Ti₂MoZr₆N₃ (No. 12) (uniaxially strained by -3% along [010]) was studied in DFT (PBEsol) (remark: without LO-TO splitting), where its highest-frequency Γ mode without LO–TO splitting equals 682 cm⁻¹.